## IGZO in P2/m, No. 10, Sn_Ga–V_Zn complex, ordered cation arrangement, net magnetization 1 μB (q = 0), 0 μB (q = -1)
HSE06 results
remark: one charge is never the lowest (negative U); such values missed their lab check
lattice relaxation energy in charge state 0, starting from the relaxed structure of charge state -1: 0.79 eV
Huang–Rhys S of the final charge state 0 after a vertical transition at the geometry of charge state -1: 22
effective vibrational energy ħΩ of the charge 0 state along the 0/-1 configuration coordinate: 29 meV
lattice relaxation energy in charge state -1, starting from the relaxed structure of charge state 0: 1.11 eV
Huang–Rhys S of the final charge state -1 after a vertical transition at the geometry of charge state 0: 29
effective vibrational energy ħΩ of the charge -1 state along the 0/-1 configuration coordinate: 34 meV

## baddeleyite-type hafnium oxide, Sn_Hf–Liᵢ complex, N↑ − N↓ equivalent to 0 μB at q = +1 and 1 μB at q = 0
HISS results
remark: one charge is never the lowest (negative U); from an extrapolated curve; such values missed their lab check
lattice relaxation energy in charge state 0, starting from the relaxed structure of charge state +1: 1.42 eV
Huang–Rhys S of the final charge state 0 after a vertical transition at the geometry of charge state +1: 31